(114)-oriented ScMn2Ga5 surface in I4/mmm | DFT (r2SCAN) (remark: on (114), next to Ga and Sc) | E_ads(dissociated H2O, adjacent fragments, r2SCAN): -1.07 eV